Computed values

When a loss peak (mostly the antisymmetric C-H stretch of CH3 bonded to N; the higher in wavenumber of 2 such) in the infrared difference spectrum (after less before, reacting groups only, field normal to the surface, 20 cm-1 line width) of the step O-Hf(NEtMe)(OH)2* + H2O → O-Hf(OH)3* + HNEtMe (earlier: Hf(NEtMe)4 binds at O-H and loses NEtMe as HNEtMe, then H2O replaces the grafted group's NEtMe with OH, releasing HNEtMe (twice)) on α-cristobalite SiO2(101) with 4.9 single silanols per nm² (1.6 nm² cell) is calculated with r2SCAN+rVV10 (remark: not checked against measurements; the product may have lower forms), the infrared intensity lost (per cell, as that of one line of the same height) is 11 km/mol.